At the r²SCAN level, a N-site vacancy in β-Si3N4 (N site surrounded by 3 Si atoms averaging 1.73 Å away, m_tot(q = +2) = 1 μB, m_tot(q = +1) = 0 μB) (remark: one charge is never the lowest (negative U); one charge would lose its carrier to a band; from an extrapolated curve; such values missed their lab check) shows a ΔE_rel at q = +2, initial geometry q = +1 of 1.18 eV and a Huang–Rhys S of the final charge state +2 after a vertical transition at the geometry of charge state +1 of 32.
At the PBEsol + Boltzmann transport with a constant relaxation time level, Zr7As4 [C2/m] (r2SCAN structure, axes b < c < a) (remark: the same calculation in r2SCAN missed its lab check on Hall coefficients for a constant mean free path; a component's sign depends on the scattering that is assumed; so anisotropic that a polycrystal's value can lie far from the mean) shows an ordinary Hall effect (OHE) coefficient averaged over orientations at 295 K (weak field, negative for electrons) of 3.09 ×10⁻¹⁰ m³/C.